DFT results

At the PBEsol+DMFT level, Mn₂CoIn intermetallic [F4̄3m] shows a largest long-lived d-shell local moment in the paramagnetic state of 3.273 Bohr magnetons and a max. instantaneous d moment of 3.494 Bohr magnetons.

At the r2SCAN+D3(BJ) level, ScSeCl₇ [P1] (same cell size and shape as AlSeCl₇) (remark: doubtful) shows a CBM effective mass of 3.11 m_e.